DFT results

DFT (PBE) predicts that intermetallic Fe2Ni in Fd-3m (remark: doubtful) has a mean distance to the nearest neighbour of 2.449 Å.

r2SCAN meta-GGA predicts that the indium silver oxide InAgO in Cmme (remark: doubtful: it relaxed to a cell whose proportions differ from the given one's by over 8%) has a density of states within about 0.2 eV of the Fermi level of 0.099 states/eV per atom.

DFT (PBE) predicts that the beryllium zinc oxide BeZnO2 in P3m1 has a lowest optical phonon at the zone centre (negative if imaginary) of 178.9 cm⁻¹ and a mean electronic relative permittivity of 3.850.

PET-OMAD-S (machine-learned potential) gives Pb2Ge3Si3 in Cm a lowest optical phonon at the zone centre (negative if imaginary) of 32.56 cm⁻¹.